Formula	Space group	System	Method	Density of electronic states g(E) within roughly 0.4 eV on either side of the Fermi level [states/eV per atom]
δ′-Ti2N	I41/amd	P substituting for N, 1 in 10	PBEsol	0.524
BiInAg2Li4	R3m, #160	neutral bismuth antisite on the lithium site (Bi_Li) (site 4 of 4), 32-atom supercell	PBEsol	0.243